crystal, symmetry, system, method, remark, mean electron mass [electron masses]
Hf2Si3C5, R3m, -, SCAN, -, 0.75
HfZrO4, P21/m, -, PBEsol, -, 0.85
aluminum zinc indium oxide (AlZnInO4), R3m, -, PBE, -, 0.24
magnesium lanthanum titanium oxide (MgLa2TiO6), P4/mmm, -, PW91, doubtful, 0.64
3R-MoSSe, R3m, -2% biaxial strain in the (0001) plane, PBE, -, 0.49
Sn2GeSe6, -, "sheet, +6% equibiaxial in-plane strain", LDA, -, 0.32
monoclinic nickel diphosphide, -, -0.8% (100) biaxial strain, PBEsol, doubtful: the gap is so narrow that the bands may be inverted, 0.09
magnesium zinc oxide (Mg5ZnO6), Cmmm, -, r2SCAN, -, 0.35